We ran r²SCAN on HfIr2TiY [I-4m2, No. 119] and found that its quadrupole coupling size (Ir) is 337 MHz and its highest NQR line (Ir) is 169 MHz.
We ran r²SCAN on IrPdTa [Cmcm, No. 63] and found that its quadrupole coupling size (Ir) is 252 MHz and its highest NQR line (Ir) is 145 MHz.
We ran r²SCAN on LaNi3PtB [P6/mmm] and found that its quadrupole coupling size (B) is 0.339 MHz and its highest NQR line (B) is 0.169 MHz.
We ran r²SCAN on Al5Au4Ca2 [Fmmm, No. 69] and found that its quadrupole coupling size (Au) is 283 MHz and its highest NQR line (Au) is 142 MHz.
When AuO2Rb [Cmcm, No. 63] is calculated with r²SCAN, the quadrupole coupling size (Au) is 177 MHz and the highest NQR line (Au) is 94.1 MHz.
When AuLa3Se7Si [P63, No. 173] is calculated with r2SCAN+rVV10, the quadrupole coupling size (Au) is 459 MHz and the highest NQR line (Au) is 229 MHz.
We ran r2SCAN+rVV10 on AuBiK2 [Cmcm, No. 63] and found that its quadrupole coupling size (Au) is 563 MHz and its highest NQR line (Au) is 281 MHz.
We ran r²SCAN on B2IrRu [P-6m2, No. 187] and found that its quadrupole coupling size (Ir) is 317 MHz, its highest NQR line (Ir) is 159 MHz and its field gradient Vzz (B) is 0.03 ×10²¹ V/m².
We ran r²SCAN on H6IrNaTl2 [P-3m1, No. 164] and found that its quadrupole coupling size (Ir) is 127 MHz and its highest NQR line (Ir) is 63.6 MHz.
We ran r²SCAN on AuKO [I4/mmm, No. 139] and found that its quadrupole coupling size (Au) is 561 MHz and its highest NQR line (Au) is 281 MHz.
We ran r²SCAN on AuCa2NPd [P4/mmm, No. 123] and found that its quadrupole coupling size (Au) is 75.9 MHz and its highest NQR line (Au) is 38.0 MHz.
We ran r²SCAN on Ba2IrAu [P21/m] and found that its quadrupole coupling size (Au) is 207 MHz and its highest NQR line (Au) is 106 MHz.
We ran r²SCAN on Sc6AuBi2 [P-62m] and found that its quadrupole coupling size (Bi) is 7.31 MHz and its highest NQR line (Bi) is 1.22 MHz.
We ran r2SCAN+rVV10 on AuCeRbSe3 [Cmcm, No. 63] and found that its quadrupole coupling size (Au) is 127 MHz and its highest NQR line (Au) is 63.6 MHz.
When IrMgSiZn [P63mc, No. 186] is calculated with r²SCAN, the quadrupole coupling size (Ir) is 81.5 MHz and the highest NQR line (Ir) is 40.8 MHz.
We ran r²SCAN on Au2In3Pd3 [P63/mcm, No. 193] and found that its quadrupole coupling size (Au) is 190 MHz and its highest NQR line (Au) is 94.9 MHz.
We ran r2SCAN+rVV10 on Rb2HgSe2 [Ibam] and found that its quadrupole coupling size (Hg) is 38.6 MHz and its highest NQR line (Hg) is 20.7 MHz.
When AsIrMg [P-62m, No. 189] is calculated with r²SCAN, the quadrupole coupling size (Ir) is 138 MHz and the highest NQR line (Ir) is 79.8 MHz.
When GeIrLaP [P4/nmm, No. 129] is calculated with r²SCAN, the quadrupole coupling size (Ir) is 50.0 MHz and the highest NQR line (Ir) is 25.0 MHz.
We ran r²SCAN on Au2MnPd5 [I4/mmm, No. 139] and found that its quadrupole coupling size (Au) is 125 MHz and its highest NQR line (Au) is 63.7 MHz.
We ran r²SCAN on La2Au3Ga6 [P-62m] and found that its quadrupole coupling size (Au) is 53.3 MHz and its highest NQR line (Au) is 28.3 MHz.
We ran r²SCAN on MgAuAl [Pnma] and found that its quadrupole coupling size (Au) is 279 MHz and its highest NQR line (Au) is 148 MHz.
When Sr8NiPd2 [C2/m] is calculated with r2SCAN+rVV10, the quadrupole coupling size (Pd) is 102 MHz and the highest NQR line (Pd) is 29.2 MHz.
We ran r²SCAN on AuLa3Ru [Pnma, No. 62] and found that its quadrupole coupling size (Au) is 297 MHz and its highest NQR line (Au) is 156 MHz.
When Ge3Ir2Ti3 [P-62m, No. 189] is calculated with r²SCAN, the quadrupole coupling size (Ir) is 191 MHz and the highest NQR line (Ir) is 95.7 MHz.
We ran r²SCAN on BaIrAl2 [R-3m] and found that its quadrupole coupling size (Ir) is 301 MHz and its highest NQR line (Ir) is 151 MHz.
When C18H26F12HgN2P2S2 [P-1, No. 2] is calculated with r2SCAN+rVV10, the quadrupole coupling size (Hg) is 711 MHz and the highest NQR line (Hg) is 359 MHz.
We ran r²SCAN on Ba8Ga2Mg [Imm2, No. 44] and found that its quadrupole coupling size (Ga) is 12.3 MHz and its highest NQR line (Ga) is 6.57 MHz.
We ran r²SCAN on Ca2Pt3Si4Ta [P-4m2, No. 115] and found that its quadrupole coupling size (Ta) is 302 MHz and its highest NQR line (Ta) is 64.6 MHz.
We ran r²SCAN on IrKO8P2 [C2/m, No. 12] and found that its quadrupole coupling size (Ir) is 643 MHz and its highest NQR line (Ir) is 335 MHz.
When Ba4BiGa [C2/c, No. 15] is calculated with r²SCAN, the quadrupole coupling size (Bi) is 177 MHz and the highest NQR line (Bi) is 29.3 MHz.
We ran r²SCAN on AuNbPd6 [P4/mmm, No. 123] and found that its quadrupole coupling size (Au) is 54.1 MHz and its highest NQR line (Au) is 27.1 MHz.